Computed values

With DD-PBE0 on HSE06 geometries, we obtain for Mg on Si's site next to Ti on Si's site in 4H-SiC (space group P63mc) (4H polytype, charge -1, spin 1/2, on the quasi-cubic site of Si and the quasi-cubic site of Si, about C1 symmetry) a net spin on all the C atoms of 0.87 electrons, a net spin on all the Mg atoms of 0.05 electrons, a net spin on all the Si atoms of 0.04 electrons and a net spin on all the Ti atoms of 0.04 electrons.